Calculated properties

Task: estimate the r2SCAN result for Sr2Mn3Sb2O2 (I4/mmm, no. 139).
Answer: one-dimensional rms displacement of Sr atoms at 298 K 0.096 Å, one-dimensional rms displacement of Mn atoms at 298 K 0.098 Å, one-dimensional rms displacement of Sb atoms at 298 K 0.091 Å and one-dimensional rms displacement of O atoms at 298 K 0.100 Å

Q: What does r2SCAN+rVV10 give for Ca2ZnSbAs (P21/m)?
A: The one-dimensional rms displacement of Ca atoms at 298 K is 0.122 Å, the one-dimensional rms displacement of Zn atoms at 298 K is 0.125 Å, the one-dimensional rms displacement of Sb atoms at 298 K is 0.114 Å and the one-dimensional rms displacement of As atoms at 298 K is 0.109 Å.

Task: estimate the r2SCAN result for CeOsSi (P4/nmm, no. 129).
Answer: one-dimensional rms displacement of Ce atoms at 298 K 0.081 Å, one-dimensional rms displacement of Os atoms at 298 K 0.069 Å and one-dimensional rms displacement of Si atoms at 298 K 0.077 Å

Task: estimate the r2SCAN+U result for Na2CrF4 (P21/c, no. 14).
Answer: one-dimensional rms displacement of Na atoms at 298 K 0.124 Å, one-dimensional rms displacement of Cr atoms at 298 K 0.097 Å and one-dimensional rms displacement of F atoms at 298 K 0.121 Å

Task: estimate the r2SCAN+rVV10 result for K8SnSb4 (Fd-3m, no. 227).
Answer: one-dimensional rms displacement of K atoms at 298 K 0.168 Å, one-dimensional rms displacement of Sn atoms at 298 K 0.119 Å and one-dimensional rms displacement of Sb atoms at 298 K 0.132 Å

Q: What does r2SCAN give for Y2OS2 (P21/c, no. 14)?
A: The one-dimensional rms displacement of Y atoms at 298 K is 0.076 Å, the one-dimensional rms displacement of O atoms at 298 K is 0.078 Å and the one-dimensional rms displacement of S atoms at 298 K is 0.085 Å.

Task: estimate the r2SCAN+rVV10 result for BaYAgTe3 (Cmcm).
Answer: one-dimensional rms displacement of Ag atoms at 298 K 0.138 Å, one-dimensional rms displacement of Ba atoms at 298 K 0.122 Å, one-dimensional rms displacement of Y atoms at 298 K 0.105 Å and one-dimensional rms displacement of Te atoms at 298 K 0.106 Å

Q: What does r2SCAN give for ZnIrSbO6 (P42nm, no. 102)?
A: The one-dimensional rms displacement of Zn atoms at 298 K is 0.071 Å, the one-dimensional rms displacement of Ir atoms at 298 K is 0.047 Å, the one-dimensional rms displacement of Sb atoms at 298 K is 0.052 Å and the one-dimensional rms displacement of O atoms at 298 K is 0.073 Å.

Q: What does r2SCAN give for L21 ScCo2Sn?
A: The one-dimensional rms displacement of Sc atoms at 298 K is 0.065 Å, the one-dimensional rms displacement of Co atoms at 298 K is 0.072 Å and the one-dimensional rms displacement of Sn atoms at 298 K is 0.063 Å.

Task: estimate the r2SCAN+rVV10 result for Cd4TeSe3 (Pmm2, no. 25).
Answer: one-dimensional rms displacement of Cd atoms at 298 K 0.153 Å, one-dimensional rms displacement of Te atoms at 298 K 0.136 Å and one-dimensional rms displacement of Se atoms at 298 K 0.132 Å

Task: estimate the r2SCAN result for Cs2AlP3O10 (P21/c, no. 14).
Answer: one-dimensional rms displacement of Cs atoms at 298 K 0.144 Å, one-dimensional rms displacement of Al atoms at 298 K 0.090 Å, one-dimensional rms displacement of P atoms at 298 K 0.095 Å and one-dimensional rms displacement of O atoms at 298 K 0.123 Å

Task: estimate the r2SCAN result for Sr6Sc2Al4O15 (C2).
Answer: one-dimensional rms displacement of Sr atoms at 298 K 0.087 Å, one-dimensional rms displacement of Sc atoms at 298 K 0.066 Å, one-dimensional rms displacement of Al atoms at 298 K 0.063 Å and one-dimensional rms displacement of O atoms at 298 K 0.093 Å